Simulation summary

## TlCoMn3O8 [P-3m1]
r²SCAN+rVV10 results
net magnetic moment μ: 0.00 μB per atom

## MnRbSbSe₃ [Cmc2₁]
r²SCAN+rVV10 results
net magnetic moment μ: 0.00 μB per atom

## ε-triiron nitride
DFT-r2SCAN results
net magnetic moment μ: 1.82 μB per atom
measured: saturation moment per atom = 1.5 μB (ε)

## Cu₃BaO₄ [Cmmm]
r²SCAN+rVV10 results
net magnetic moment μ: 0.00 μB per atom